Calculated properties

Crystal  System  Theory  Remark  Result
diffusion of the interstitial N along the (103)[010] symmetric tilt grain boundary in C11b WSi2  -  DFT-r2SCAN  not checked against measurements  segregation energy relative to the same defect in bulk WSi₂ (negative = favourable) -1.43 eV
a bilayer of PtSSe (Se-Pt-S from the bottom) on PtS2 in AbC CbA stacking  sites lettered from the bottom, anions in capitals, strained to a common lattice  HSE06-D3(BJ) on r2SCAN+rVV10 geometries  not checked against measurements  dipole potential step (upper vacuum relative to lower vacuum) -749.9 mV
gas-phase dissociative electron attachment e⁻ + TiCl3(hmds) → TiCl2(hmds)⁻ + Cl  hmds: bis(trimethylsilyl)amido  B2GP-PLYP-D3(BJ)//ωB97X-D3(BJ)  not checked against measurements  thermodynamic threshold energy at 0 K 2.80 eV
a-HfO₂ with OH coverage of 6.7 nm⁻²  surface Hf atom (bonded to 6 O, and to Cl of the adsorbate; 3.1 Å below the adsorbate-free surface's top heavy atom) beside intact adsorbed GeCl4, areal coverage of 0.84 per square nanometer  r2SCAN ΔSCF on r2SCAN+rVV10 geometries  its lab check passed, but had no case like this; one small patch, and a learned potential made the glass; at best metastable, as a reacted form is lower; less sure for a transition metal in a compound  XPS chemical shift of Hf 4f7/2 from the substrate component 0.56 eV; initial-state contribution to the Hf 4f7/2 core-level shift relative to the substrate peak 0.52 eV; core-hole screening contribution to the Hf 4f7/2 BE shift relative to the substrate signal 0.04 eV
ZrO₂(-111) (monoclinic, fluorinated surface, 18.0 F/nm²)  ligand transfer F* + AlH(CH3)2 → H* + AlF(CH3)2, which hands H to a top Zr atom (originally bonded to 5 F and 3 O), 1.33 nm² surface cell  rev-vdW-DF2//r2SCAN+rVV10  not checked against measurements; the starting site has a lower form; the surface is metastable, as it has a lower form  reactant adsorption energy before reaction (negative means binding) -1.48 eV; reaction energy before product desorption, relative to the separated reactants -1.02 eV; reaction energy ΔE = E(separated products) − E(separated reactants), lowest-energy surface structure found -0.20 eV
amorphous In-Ga-Zn oxide (In:Ga:Zn = 1:4:1)  nearest metal to an H on metal at an O vacancy holding one H (charge -1; with two electrons trapped on metals)  HSE06 on r2SCAN geometries  such values missed their lab check; a learned potential made the glass; some sites may ionize in a larger cell; some sites include a lasting rearrangement of the glass; most sites are probably less stable than at charge +1  absolute ⁶⁷Zn C_Q (mean of 6 sites where that metal is Zn) 21.8 MHz; unsigned ⁶⁷Zn QCC (C_Q), min. over 6 Zn sites 9.0 MHz; maximum magnitude of the ⁶⁷Zn quadrupolar coupling constant C_Q over 6 sites where that atom is Zn 36.7 MHz; SD (1σ) of abs(C_Q) for ⁶⁷Zn over 6 Zn sites 11.3 MHz; mean abs(C_Q) of ⁶⁷Zn over 3 sites coordinated by 3 O and 1 H 20.8 MHz; mean abs(C_Q) of ⁶⁷Zn over 3 sites coordinated by 4 O and 1 H 22.7 MHz
amorphous HfO2 on amorphous In3GaZn2O8  O vacancy with added 2 H (charge +2; 1.3 Å into the amorphous In3GaZn2O8 from the interface; nearest its centre are In at 0.5 Å, O at 1.8 Å and O at 1.9 Å) in a stack  PBEsol on HSE06 geometries  atoms' shifts narrowly missed their lab check; one small model of the interface  defect-induced ΔEB(O 1s) (initial state, one atom 3.9 Å from the defect center, higher of 2 distinct values there) 0.84 eV; change in initial-state O 1s binding energy caused by the defect at one atom 4.1 Å from its centre 0.57 eV; change in initial-state O 1s binding energy caused by the defect at one atom 4.6 Å from its centre 0.25 eV; change in initial-state Hf 4f binding energy caused by the defect at one atom 4.9 Å from its centre 0.33 eV; change in initial-state O 1s binding energy caused by the defect at one atom 5.0 Å from its centre 0.34 eV; change in initial-state O 1s binding energy caused by the defect at one atom 5.3 Å from its centre 0.39 eV
amorphous InGaO_x (In/Ga = 2/1)  O atom (bonded to 1 In and 2 Ga; 3.73 Å from the defect) at interstitial H (charge +1; as a hydroxyl; nearest metals In at 2.3 Å, In at 2.6 Å, In at 2.7 Å, In at 2.7 Å and Ga at 3.0 Å)  DFT-r2SCAN  such values missed their lab check; a learned potential made the glass  ¹⁷O QCC (C_Q) 5.18 MHz; quadrupolar asymmetry parameter ηQ 0.53